Relaxed structures from a DFT study of S substituting for Al at the coincidence interface of NiAl(110) with N-terminated wurtzite AlN(000-1)

They can include metastable forms and reference structures, such as a clean host or a free molecule. Learned potentials proposed many of the starting structures, and made any amorphous part.

A slab (Al97N44Ni54S, net moment 6.8 μB), relaxed in r2SCAN with the first 38 atoms held:
196
Lattice="0 8.0993 0 -11.4542 0 0 0 0 35.66" pbc="T T F"
N -9.78 0.406 13.835
N -4.585 1.871 13.835
N -7.696 2.583 13.781
N -10.831 3.317 13.76
N -2.509 4.079 13.802
N -5.62 4.825 13.829
N -8.712 5.543 13.826
N -0.382 6.274 13.809
N -3.549 7.023 13.772
N -6.683 7.758 13.758
N -1.451 1.138 13.863
Al -2.155 5.847 14.304
Al -3.206 0.655 14.429
Al -6.334 1.389 14.372
Al -9.443 2.183 14.405
Al -10.458 5.036 14.375
Al -5.301 6.611 14.374
Al -1.115 2.923 14.454
Al -4.247 3.633 14.496
Al -7.349 4.309 14.469
Al -8.4 7.311 14.474
Al -0.059 8.02 14.504
Ni -9.267 3.592 16.743
Ni -6.362 7.704 16.664
Ni -3.523 7.71 16.779
Al -7.821 1.606 16.923
Al -4.938 1.633 16.898
Al -2.098 1.623 16.938
Ni -6.432 3.643 16.889
Ni -0.684 3.629 16.87
Ni -3.584 3.658 16.941
Ni -9.199 7.661 16.92
Al -10.706 1.596 16.952
Al -10.674 5.668 17.004
Al -7.819 5.661 16.959
Al -4.978 5.652 16.973
Al -2.094 5.662 17.019
Ni -0.631 7.693 16.954
N -6.326 1.444 6.546
N -4.243 3.665 6.541
N -10.491 5.133 6.515
N -0.078 8.073 6.5
N -3.202 0.723 6.624
N -9.449 2.194 6.629
N -1.124 2.918 6.631
N -7.367 4.394 6.619
N -2.156 5.873 6.64
N -5.283 6.605 6.552
N -8.406 7.347 6.626
Al -9.85 0.407 6.948
Al -1.403 1.105 6.947
Al -4.621 1.936 6.921
Al -5.57 4.859 6.919
Al -0.35 6.331 6.904
Al -6.606 7.797 6.928
Al -7.655 2.587 6.962
Al -10.818 3.434 6.965
Al -2.547 4.087 6.974
Al -8.801 5.559 6.952
Al -3.589 7.039 6.977
N -9.772 0.4 8.892
N -1.465 1.147 8.892
N -4.56 1.859 8.894
N -7.714 2.622 8.901
N -10.828 3.327 8.91
N -2.482 4.087 8.912
N -5.63 4.804 8.892
N -8.729 5.556 8.896
N -0.418 6.29 8.902
N -3.518 7.028 8.92
N -6.675 7.759 8.903
Al -3.197 0.696 9.441
Al -6.317 1.422 9.38
Al -9.447 2.153 9.433
Al -1.121 2.892 9.439
Al -4.247 3.627 9.395
Al -7.361 4.376 9.435
Al -10.489 5.109 9.389
Al -2.142 5.844 9.442
Al -5.292 6.57 9.381
Al -8.406 7.314 9.431
Al -0.08 8.052 9.394
N -6.322 1.446 11.326
N -9.449 2.172 11.346
N -4.25 3.654 11.337
N -10.48 5.123 11.338
N -5.29 6.594 11.326
N -8.425 7.333 11.349
N -0.082 8.081 11.344
N -3.198 0.718 11.366
N -1.13 2.911 11.353
N -7.366 4.388 11.355
N -2.156 5.861 11.37
Al -6.671 7.783 11.837
Al -9.792 0.419 11.903
Al -1.453 1.158 11.92
Al -4.584 1.901 11.886
Al -7.701 2.623 11.862
Al -10.831 3.359 11.854
Al -2.51 4.093 11.882
Al -5.62 4.838 11.889
Al -8.735 5.574 11.894
Al -0.396 6.315 11.871
Al -3.549 7.052 11.851
Ni -9.24 1.586 18.95
Al -10.669 3.627 18.892
Al -7.842 3.628 18.89
Al -4.981 3.641 18.931
Al -2.096 3.641 18.924
Al -10.669 7.685 18.941
Al -7.79 7.688 18.894
Al -4.976 7.699 18.855
Al -2.12 7.696 18.912
Ni -6.388 1.63 18.951
Ni -3.549 1.634 18.978
Ni -0.672 1.608 18.977
Ni -6.404 5.65 19.002
Ni -9.224 5.661 18.994
Ni -3.56 5.671 18.974
Ni -0.65 5.666 18.973
Ni -9.249 3.633 20.93
Ni -0.656 3.638 20.932
Ni -6.389 7.693 20.931
Ni -3.544 7.693 20.935
Al -10.682 1.613 20.966
Al -7.823 1.61 20.964
Al -4.968 1.615 20.97
Al -2.1 1.614 20.975
Ni -6.407 3.639 20.97
Ni -3.532 3.643 20.964
Al -10.68 5.66 20.982
Al -7.827 5.665 20.997
Al -4.966 5.668 20.983
Al -2.096 5.668 20.975
Ni -9.243 7.689 20.98
Ni -0.666 7.69 20.965
Ni -9.255 1.597 22.987
Ni -6.395 1.619 22.977
Ni -3.534 1.619 22.985
Ni -0.659 1.602 22.99
Al -10.682 3.636 22.975
Al -7.845 3.632 22.986
Al -4.97 3.634 22.985
Al -2.071 3.639 22.98
Ni -6.396 5.641 22.997
Ni -3.529 5.649 22.987
Ni -9.266 5.672 23.027
Ni -0.651 5.673 23.003
Al -10.684 7.685 22.997
Al -7.809 7.686 23
Al -4.968 7.688 22.985
Al -2.11 7.686 22.991
Al -10.678 1.638 25.015
Al -7.797 1.605 25.017
Al -4.977 1.625 25.014
Al -2.132 1.608 24.989
Ni -9.247 3.629 25.009
Ni -6.437 3.642 25.01
Ni -3.52 3.648 24.965
Ni -0.631 3.629 25.022
Al -7.819 5.672 25.018
Al -4.98 5.677 25.002
Al -2.086 5.679 24.993
Ni -9.257 7.687 25.033
Ni -6.393 7.697 25.039
Ni -3.571 7.694 25.033
Ni -0.636 7.692 25.019
Al -10.682 5.628 25.073
Ni -9.264 1.579 26.938
Ni -0.699 1.627 26.927
Al -4.938 3.723 26.902
Al -2.084 3.66 26.956
Ni -9.192 5.704 27.015
Ni -3.519 5.708 26.991
Ni -0.679 5.696 27.035
Al -2.092 7.714 26.99
Ni -3.593 1.61 27.093
Ni -6.36 1.671 27.084
Al -7.943 3.562 27.111
Ni -10.611 3.662 27.106
Ni -6.468 5.667 27.077
Al -10.638 7.693 27.115
Al -7.83 7.738 27.107
Al -5.029 7.667 27.08
Al -10.735 1.841 28.823
Ni -3.522 3.605 28.885
Ni -6.171 3.703 28.863
Ni -0.831 3.691 28.888
Ni -3.463 7.727 28.921
Ni -0.736 7.711 28.906
S -4.936 1.805 28.957
Al -10.669 5.522 28.981
Al -2.015 1.635 29.15
Al -7.919 5.395 29.067
Al -4.897 5.696 29.055
Al -2.128 5.701 29.155

A slab (Al97N44Ni54S, net moment 6.8 μB), relaxed in r2SCAN with the first 38 atoms held:
196
Lattice="0 8.0993 0 -11.4542 0 0 0 0 35.66" pbc="T T F"
N -9.78 0.406 13.835
N -4.585 1.871 13.835
N -7.696 2.583 13.781
N -10.831 3.317 13.76
N -2.509 4.079 13.802
N -5.62 4.825 13.829
N -8.712 5.543 13.826
N -0.382 6.274 13.809
N -3.549 7.023 13.772
N -6.683 7.758 13.758
N -1.451 1.138 13.863
Al -2.155 5.847 14.304
Al -3.206 0.655 14.429
Al -6.334 1.389 14.372
Al -9.443 2.183 14.405
Al -10.458 5.036 14.375
Al -5.301 6.611 14.374
Al -1.115 2.923 14.454
Al -4.247 3.633 14.496
Al -7.349 4.309 14.469
Al -8.4 7.311 14.474
Al -0.059 8.02 14.504
Ni -9.267 3.592 16.743
Ni -6.362 7.704 16.664
Ni -3.523 7.71 16.779
Al -7.821 1.606 16.923
Al -4.938 1.633 16.898
Al -2.098 1.623 16.938
Ni -6.432 3.643 16.889
Ni -0.684 3.629 16.87
Ni -3.584 3.658 16.941
Ni -9.199 7.661 16.92
Al -10.706 1.596 16.952
Al -10.674 5.668 17.004
Al -7.819 5.661 16.959
Al -4.978 5.652 16.973
Al -2.094 5.662 17.019
Ni -0.631 7.693 16.954
N -6.326 1.444 6.547
N -4.242 3.665 6.541
N -10.491 5.133 6.515
N -0.078 8.073 6.5
N -3.202 0.723 6.624
N -9.449 2.194 6.63
N -1.124 2.918 6.631
N -7.366 4.394 6.619
N -2.156 5.873 6.64
N -5.283 6.605 6.552
N -8.406 7.347 6.626
Al -9.85 0.407 6.948
Al -1.402 1.105 6.947
Al -4.621 1.936 6.921
Al -5.57 4.859 6.919
Al -0.35 6.331 6.904
Al -6.605 7.796 6.928
Al -7.655 2.588 6.962
Al -10.818 3.434 6.965
Al -2.547 4.087 6.974
Al -8.801 5.559 6.952
Al -3.589 7.039 6.976
N -9.772 0.4 8.892
N -1.465 1.147 8.892
N -4.56 1.859 8.895
N -7.714 2.622 8.902
N -10.828 3.327 8.91
N -2.481 4.087 8.912
N -5.63 4.804 8.892
N -8.729 5.556 8.896
N -0.418 6.29 8.902
N -3.518 7.028 8.92
N -6.675 7.759 8.904
Al -3.197 0.696 9.441
Al -6.317 1.422 9.38
Al -9.447 2.153 9.433
Al -1.121 2.892 9.439
Al -4.247 3.627 9.395
Al -7.361 4.376 9.434
Al -10.489 5.109 9.389
Al -2.142 5.844 9.442
Al -5.292 6.57 9.38
Al -8.406 7.314 9.431
Al -0.08 8.052 9.394
N -6.322 1.446 11.326
N -9.449 2.172 11.346
N -4.25 3.654 11.337
N -10.48 5.123 11.338
N -5.29 6.594 11.326
N -8.425 7.333 11.349
N -0.082 8.081 11.344
N -3.198 0.718 11.366
N -1.129 2.911 11.353
N -7.366 4.388 11.355
N -2.156 5.861 11.37
Al -6.671 7.783 11.837
Al -9.792 0.419 11.903
Al -1.452 1.158 11.92
Al -4.584 1.901 11.886
Al -7.701 2.623 11.862
Al -10.831 3.36 11.854
Al -2.51 4.093 11.882
Al -5.62 4.839 11.889
Al -8.735 5.573 11.894
Al -0.396 6.315 11.871
Al -3.549 7.051 11.851
Ni -9.238 1.585 18.945
Ni -6.387 1.629 18.946
Al -10.668 3.629 18.889
Al -7.837 3.629 18.891
Al -4.981 3.641 18.931
Al -2.101 3.643 18.922
Al -10.67 7.684 18.944
Al -7.79 7.686 18.896
Al -4.975 7.698 18.855
Al -2.121 7.693 18.913
Ni -3.55 1.631 18.972
Ni -0.673 1.609 18.97
Ni -9.222 5.662 18.999
Ni -6.401 5.652 19.005
Ni -3.562 5.673 18.978
Ni -0.652 5.666 18.978
Ni -9.244 3.634 20.924
Ni -0.661 3.636 20.918
Ni -6.383 7.687 20.933
Ni -3.548 7.687 20.942
Al -10.679 1.61 20.954
Al -7.816 1.609 20.958
Al -4.971 1.611 20.965
Al -2.106 1.611 20.962
Ni -6.398 3.64 20.973
Ni -3.542 3.635 20.966
Al -10.684 5.661 20.987
Al -7.822 5.662 21.003
Al -4.963 5.664 20.996
Al -2.1 5.664 20.982
Ni -9.24 7.687 20.984
Ni -0.672 7.69 20.975
Ni -9.246 1.591 22.961
Ni -6.387 1.611 22.979
Ni -3.542 1.605 22.966
Ni -0.667 1.602 22.954
Al -10.681 3.633 22.953
Al -7.831 3.631 22.982
Al -4.969 3.635 23.001
Al -2.09 3.639 22.965
Ni -6.389 5.645 23.018
Ni -9.268 5.669 23.026
Ni -3.528 5.654 23.015
Ni -0.659 5.663 23.022
Al -10.693 7.681 23.003
Al -7.809 7.681 23
Al -4.963 7.683 23.004
Al -2.104 7.68 23.001
Al -10.666 1.638 24.965
Al -7.815 1.608 25.002
Al -4.979 1.625 25.017
Al -2.115 1.609 24.961
Ni -9.237 3.624 24.967
Ni -6.433 3.649 25.045
Ni -0.667 3.623 24.956
Ni -3.513 3.667 24.988
Al -7.837 5.669 25.025
Al -4.969 5.685 25.033
Al -2.075 5.688 25.041
Ni -9.268 7.682 25.024
Al -10.685 5.621 25.078
Ni -6.404 7.691 25.053
Ni -3.527 7.709 25.05
Ni -0.643 7.685 25.056
Ni -9.296 1.569 26.946
Ni -0.63 1.665 26.864
Ni -3.549 1.606 26.971
Al -2.07 3.637 26.961
Ni -10.64 3.69 26.952
Al -4.908 3.691 26.969
Ni -6.471 5.678 27.037
Ni -3.512 5.781 27.025
Ni -6.429 1.687 27.053
Al -7.998 3.587 27.123
Ni -0.617 5.724 27.106
Ni -9.22 5.789 27.051
Al -10.678 7.724 27.124
Al -5.043 7.717 27.093
Al -7.832 7.762 27.115
Al -2.01 7.779 27.136
Al -10.772 2.079 28.77
Ni -6.249 3.712 28.832
Ni -1.984 1.62 28.926
Ni -3.47 3.657 28.92
Ni -0.899 3.753 28.93
Al -10.485 5.102 28.945
Al -4.963 1.711 29.024
Ni -3.544 7.622 28.957
Al -7.853 5.45 29.064
Al -4.917 5.628 29.073
Al -2.137 5.707 29.087
S -3.339 1.029 30.487

A slab (Al98N44Ni54, net moment 6.8 μB), relaxed in r2SCAN with the first 38 atoms held:
196
Lattice="0 8.0993 0 -11.4542 0 0 0 0 35.66" pbc="T T F"
N -9.78 0.406 13.835
N -4.585 1.871 13.835
N -7.696 2.583 13.781
N -10.831 3.317 13.76
N -2.509 4.079 13.802
N -5.62 4.825 13.829
N -8.712 5.543 13.826
N -0.382 6.274 13.809
N -3.549 7.023 13.772
N -6.683 7.758 13.758
N -1.451 1.138 13.863
Al -2.155 5.847 14.304
Al -3.206 0.655 14.429
Al -6.334 1.389 14.372
Al -9.443 2.183 14.405
Al -10.458 5.036 14.375
Al -5.301 6.611 14.374
Al -1.115 2.923 14.454
Al -4.247 3.633 14.496
Al -7.349 4.309 14.469
Al -8.4 7.311 14.474
Al -0.059 8.02 14.504
Ni -9.267 3.592 16.743
Ni -6.362 7.704 16.664
Ni -3.523 7.71 16.779
Al -7.821 1.606 16.923
Al -4.938 1.633 16.898
Al -2.098 1.623 16.938
Ni -6.432 3.643 16.889
Ni -0.684 3.629 16.87
Ni -3.584 3.658 16.941
Ni -9.199 7.661 16.92
Al -10.706 1.596 16.952
Al -10.674 5.668 17.004
Al -7.819 5.661 16.959
Al -4.978 5.652 16.973
Al -2.094 5.662 17.019
Ni -0.631 7.693 16.954
N -6.325 1.444 6.544
N -4.242 3.665 6.543
N -10.491 5.133 6.516
N -0.078 8.073 6.5
N -3.202 0.723 6.624
N -9.449 2.194 6.629
N -1.123 2.918 6.631
N -7.366 4.393 6.619
N -2.156 5.873 6.64
N -5.283 6.606 6.551
N -8.406 7.347 6.626
Al -9.85 0.406 6.948
Al -1.402 1.104 6.947
Al -4.622 1.936 6.921
Al -5.57 4.86 6.92
Al -0.35 6.331 6.904
Al -6.605 7.797 6.927
Al -7.654 2.587 6.961
Al -10.818 3.434 6.965
Al -2.546 4.087 6.975
Al -8.801 5.558 6.953
Al -3.589 7.039 6.976
N -9.772 0.399 8.892
N -1.465 1.147 8.892
N -4.56 1.859 8.895
N -7.714 2.622 8.901
N -10.828 3.327 8.91
N -2.482 4.088 8.912
N -5.63 4.804 8.892
N -8.729 5.556 8.896
N -0.418 6.29 8.902
N -3.518 7.028 8.92
N -6.675 7.759 8.903
Al -3.197 0.696 9.441
Al -6.317 1.422 9.379
Al -9.447 2.153 9.433
Al -1.121 2.892 9.439
Al -4.247 3.627 9.396
Al -7.361 4.376 9.434
Al -10.489 5.109 9.389
Al -2.142 5.844 9.442
Al -5.292 6.57 9.38
Al -8.406 7.315 9.43
Al -0.08 8.052 9.394
N -6.322 1.446 11.326
N -9.449 2.172 11.346
N -4.25 3.654 11.337
N -10.48 5.123 11.338
N -5.29 6.594 11.326
N -8.424 7.333 11.349
N -0.082 8.081 11.344
N -3.198 0.718 11.366
N -1.13 2.911 11.353
N -7.366 4.388 11.355
N -2.156 5.861 11.37
Al -6.671 7.783 11.837
Al -9.792 0.419 11.903
Al -1.453 1.159 11.92
Al -4.584 1.901 11.886
Al -7.701 2.623 11.862
Al -10.831 3.359 11.855
Al -2.51 4.093 11.883
Al -5.62 4.839 11.889
Al -8.735 5.574 11.894
Al -0.396 6.315 11.871
Al -3.549 7.052 11.851
Ni -9.239 1.586 18.937
Ni -6.383 1.629 18.942
Al -10.67 3.631 18.892
Al -7.836 3.631 18.892
Al -4.979 3.642 18.931
Al -2.102 3.643 18.924
Al -10.672 7.683 18.944
Al -7.786 7.685 18.894
Al -4.974 7.697 18.854
Al -2.123 7.693 18.912
Ni -3.551 1.632 18.967
Ni -0.675 1.609 18.965
Ni -9.222 5.663 19.004
Ni -6.398 5.651 19.01
Ni -3.562 5.671 18.982
Ni -0.655 5.665 18.982
Al -10.686 1.612 20.947
Al -7.804 1.61 20.942
Ni -9.242 3.633 20.923
Ni -0.669 3.64 20.924
Ni -6.376 7.683 20.936
Ni -3.549 7.69 20.937
Al -4.967 1.613 20.961
Al -2.112 1.615 20.957
Ni -6.39 3.643 20.974
Ni -3.543 3.644 20.973
Al -10.684 5.663 20.992
Al -7.823 5.662 21.009
Al -4.959 5.666 21.007
Al -2.102 5.667 20.992
Ni -9.236 7.69 20.974
Ni -0.68 7.693 20.971
Ni -9.224 1.589 22.913
Ni -0.69 1.609 22.948
Al -10.68 3.638 22.947
Ni -6.375 1.614 22.97
Ni -3.549 1.614 22.966
Al -7.832 3.636 22.98
Al -4.964 3.639 23.019
Al -2.095 3.642 22.978
Ni -6.389 5.643 23.028
Ni -9.269 5.669 23.045
Ni -3.527 5.653 23.041
Ni -0.661 5.668 23.041
Al -10.693 7.68 22.986
Al -7.803 7.678 22.996
Al -4.961 7.683 23.011
Al -2.114 7.68 23.004
Al -10.623 1.628 24.865
Al -7.825 1.612 24.96
Al -4.979 1.631 25.023
Al -2.136 1.602 24.971
Ni -9.243 3.634 24.977
Ni -0.661 3.606 24.96
Ni -6.45 3.661 25.046
Ni -3.496 3.654 25.036
Al -7.837 5.677 25.044
Al -4.974 5.678 25.046
Ni -9.267 7.674 25.016
Ni -0.648 7.683 25.038
Al -10.696 5.623 25.099
Al -2.071 5.676 25.065
Ni -6.403 7.697 25.064
Ni -3.536 7.691 25.075
Ni -0.508 1.64 26.709
Ni -9.314 1.605 26.898
Ni -3.569 1.63 27
Ni -6.5 1.719 26.989
Ni -10.661 3.733 26.965
Al -4.93 3.692 26.992
Ni -3.513 5.739 27.031
Al -2.012 3.611 27.062
Ni -6.453 5.707 27.055
Ni -0.654 5.735 27.127
Ni -9.227 5.818 27.076
Al -10.683 7.728 27.12
Al -5.033 7.736 27.116
Al -7.843 7.789 27.113
Al -2.031 7.793 27.144
Al -8.01 3.62 27.155
Ni -1.739 1.635 28.712
Al -10.803 2.166 28.728
Ni -6.246 3.794 28.873
Al -5.164 1.662 28.962
Ni -3.536 3.643 28.996
Al -10.515 5.156 28.971
Ni -3.564 7.859 29.012
Ni -0.961 3.856 29.148
Al -7.868 5.511 29.079
Al -4.913 5.749 29.112
Al -2.181 5.852 29.138
Al -3.078 1.703 30.464

A slab (Al97N44Ni54S, net moment 6.8 μB), relaxed in r2SCAN with the first 38 atoms held:
196
Lattice="0 8.0993 0 -11.4542 0 0 0 0 35.66" pbc="T T F"
N -9.78 0.406 13.835
N -4.585 1.871 13.835
N -7.696 2.583 13.781
N -10.831 3.317 13.76
N -2.509 4.079 13.802
N -5.62 4.825 13.829
N -8.712 5.543 13.826
N -0.382 6.274 13.809
N -3.549 7.023 13.772
N -6.683 7.758 13.758
N -1.451 1.138 13.863
Al -2.155 5.847 14.304
Al -3.206 0.655 14.429
Al -6.334 1.389 14.372
Al -9.443 2.183 14.405
Al -10.458 5.036 14.375
Al -5.301 6.611 14.374
Al -1.115 2.923 14.454
Al -4.247 3.633 14.496
Al -7.349 4.309 14.469
Al -8.4 7.311 14.474
Al -0.059 8.02 14.504
Ni -9.267 3.592 16.743
Ni -6.362 7.704 16.664
Ni -3.523 7.71 16.779
Al -7.821 1.606 16.923
Al -4.938 1.633 16.898
Al -2.098 1.623 16.938
Ni -6.432 3.643 16.889
Ni -0.684 3.629 16.87
Ni -3.584 3.658 16.941
Ni -9.199 7.661 16.92
Al -10.706 1.596 16.952
Al -10.674 5.668 17.004
Al -7.819 5.661 16.959
Al -4.978 5.652 16.973
Al -2.094 5.662 17.019
Ni -0.631 7.693 16.954
N -6.326 1.444 6.548
N -4.243 3.665 6.539
N -10.491 5.133 6.515
N -0.079 8.073 6.501
N -3.203 0.722 6.624
N -9.45 2.194 6.629
N -1.124 2.918 6.631
N -7.366 4.394 6.619
N -2.156 5.874 6.639
N -5.283 6.606 6.553
N -8.406 7.347 6.626
Al -9.85 0.407 6.948
Al -1.403 1.104 6.947
Al -4.621 1.937 6.921
Al -5.569 4.858 6.918
Al -0.35 6.331 6.904
Al -6.606 7.796 6.929
Al -7.656 2.588 6.962
Al -10.819 3.434 6.965
Al -2.548 4.088 6.973
Al -8.8 5.559 6.953
Al -3.588 7.039 6.977
N -9.772 0.4 8.892
N -1.465 1.147 8.892
N -4.561 1.859 8.895
N -7.714 2.622 8.902
N -10.828 3.327 8.91
N -2.482 4.088 8.911
N -5.63 4.804 8.892
N -8.729 5.556 8.896
N -0.418 6.29 8.902
N -3.518 7.028 8.921
N -6.675 7.759 8.904
Al -3.198 0.696 9.441
Al -6.317 1.422 9.381
Al -9.447 2.153 9.433
Al -1.122 2.893 9.438
Al -4.247 3.627 9.395
Al -7.361 4.376 9.434
Al -10.489 5.109 9.39
Al -2.142 5.844 9.442
Al -5.292 6.569 9.38
Al -8.407 7.315 9.431
Al -0.08 8.052 9.394
N -6.322 1.446 11.326
N -9.449 2.172 11.346
N -4.25 3.654 11.337
N -10.48 5.123 11.338
N -5.29 6.594 11.326
N -8.425 7.332 11.349
N -0.082 8.081 11.344
N -3.198 0.718 11.365
N -1.13 2.912 11.353
N -7.366 4.388 11.355
N -2.156 5.861 11.37
Al -6.671 7.782 11.837
Al -9.792 0.419 11.903
Al -1.453 1.159 11.92
Al -4.584 1.901 11.886
Al -7.701 2.623 11.862
Al -10.831 3.359 11.855
Al -2.51 4.093 11.883
Al -5.62 4.838 11.889
Al -8.735 5.574 11.894
Al -0.396 6.315 11.871
Al -3.549 7.052 11.851
Al -10.671 3.626 18.894
Al -7.839 3.625 18.89
Al -4.98 3.639 18.932
Al -2.1 3.64 18.929
Al -10.669 7.684 18.94
Al -7.788 7.686 18.89
Al -4.977 7.699 18.851
Al -2.123 7.695 18.911
Ni -9.238 1.583 18.953
Ni -6.387 1.63 18.952
Ni -3.551 1.632 18.981
Ni -0.674 1.608 18.978
Ni -6.403 5.647 19.002
Ni -9.221 5.657 18.992
Ni -3.563 5.671 18.972
Ni -0.652 5.665 18.973
Ni -9.242 3.633 20.93
Ni -0.658 3.635 20.94
Ni -6.387 7.689 20.922
Ni -3.553 7.692 20.928
Al -10.677 1.611 20.964
Al -7.818 1.609 20.968
Al -4.971 1.613 20.973
Al -2.107 1.614 20.977
Ni -6.404 3.637 20.971
Ni -3.542 3.64 20.979
Al -10.678 5.659 20.974
Al -7.82 5.662 20.995
Al -4.969 5.665 20.983
Al -2.102 5.664 20.974
Ni -9.232 7.685 20.971
Ni -0.67 7.688 20.955
Ni -9.243 1.605 22.987
Ni -6.394 1.62 22.983
Ni -3.553 1.62 22.997
Ni -0.654 1.603 22.977
Al -10.672 3.638 22.977
Al -7.835 3.635 23.001
Al -4.984 3.632 23.011
Al -2.077 3.638 22.988
Ni -6.392 5.644 23.003
Ni -3.551 5.65 22.984
Ni -9.25 5.675 23.005
Ni -0.647 5.671 22.984
Al -10.674 7.687 22.978
Al -7.801 7.687 23.002
Al -4.981 7.687 22.995
Al -2.115 7.685 22.973
Al -2.101 5.665 24.946
Al -10.685 1.637 24.995
Al -7.808 1.607 25.004
Al -2.107 1.61 24.957
Ni -9.239 3.637 25.036
Ni -3.541 3.629 24.998
Ni -0.606 3.638 25.037
Al -10.67 5.633 25.034
Al -7.818 5.668 25.01
Al -4.981 5.663 25.033
Ni -9.257 7.684 25.028
Ni -3.566 7.697 25.015
Ni -0.627 7.685 24.988
Al -5.006 1.614 25.052
Ni -6.447 3.644 25.078
Ni -6.4 7.679 25.092
Ni -9.281 1.596 26.9
Ni -0.697 1.616 26.926
Ni -0.706 5.673 26.934
Al -2.064 7.701 26.949
Ni -3.502 1.598 27.002
Al -4.919 3.643 26.993
Al -2.07 3.639 26.955
Ni -9.243 5.71 26.977
Ni -3.465 5.696 26.96
Ni -6.554 1.637 27.109
Ni -6.443 5.641 27.055
Al -10.633 7.696 27.089
Al -7.854 7.667 27.118
Al -5.007 7.695 27.106
Ni -10.587 3.65 27.158
Al -7.997 3.683 27.231
Al -10.756 1.783 28.834
Al -10.763 5.527 28.845
Ni -3.437 3.645 28.909
Ni -6.192 3.719 28.875
Ni -0.82 3.657 28.898
Ni -3.409 7.691 28.88
Ni -0.713 7.695 28.883
Al -4.874 5.705 29
Al -4.788 1.597 29.114
Al -2.063 1.606 29.167
Al -2.091 5.689 29.169
S -7.021 1.753 29.372
